r2SCAN meta-GGA run on CdTe (F-43m) with Sb on 3.12% of the Te sites (4.5×10²⁰ cm⁻³), periodic array of neutral dopants, at the undoped r2SCAN+rVV10 lattice, site symmetry -43m (remark: not checked against measurements) finished: mean nearest-neighbor distance of Sb = 2.746 Å, displacement of Sb from the lattice site = 0.00 Å, mean nearest-neighbor distance of the replaced atom in the undoped host = 2.822 Å